First-principles data

At the ωB97M-V/SMD//B3LYP-D4 level, the intermediate species in Si–O bond rupture through attack of H2PO4⁻ on Si(OH)2F-OSi(OH)3 (a molecular model of SiO2) in aqueous medium (3 further explicit waters, etchant at 1 mol/L, associative path; at this point: adduct) shows a bond order (Wiberg) of the Si–O linkage to the departing fragment of 0.67, an IAO partial charge of the central Si of 1.92 e and an IAO partial charge of the leaving oxygen atom of -1.02 e.
At the HSE06 hybrid DFT level, a Pt atom occupying an Al lattice site in monoclinic GaAl7N8 [#8] (ordered alloy, Wyckoff position 2a, coordinated by 4 N at an average distance of 1.90 Å, chemical potentials referenced to the elemental phases) (remark: a hybrid suits this metal reservoir poorly; not checked against measurements) shows a formation energy in the -2 charge state with the Fermi level at the valence band maximum of 13.91 eV and a formation energy in the -3 charge state with the Fermi level at the valence band maximum of 18.15 eV.
According to ωB97M(2)//PBE0-D3(BJ), gaseous Co(triaz)2 (triaz: 1,3-diisopropyltriazenido) (remark: a ground state's spin is unsure) has an energy of the doublet relative to the quartet of -30.4 kJ/mol.
According to optB88-vdW//r2SCAN+rVV10, the reaction [C5H7O2]* + MoCp2H2 → H* + [C5H7O2]MoH(C5H5)2 (MoCp2H2 = bis(cyclopentadienyl)dihydridomolybdenum) at a full inhibitor layer of acetylacetone (enol) (bound by Hacac + NH2* → C5H7O2* + NH3; 3.4 per nm²) on amorphous Si3N4, surface groups: 4.3 NH2/nm² + 4.3 NH/nm² (slab cell with a surface area of 1.16 nm²) (remark: not checked against measurements; a structure isn't fully relaxed; from a constrained structure, not a true saddle; its edge-sharing tetrahedra may be unusually reactive; one patch of a glass that a learned potential made; the slab has a lower form) has a saddle-point energy relative to the isolated reactants of 5.46 eV and an E_a from the adsorbed state of 6.28 eV.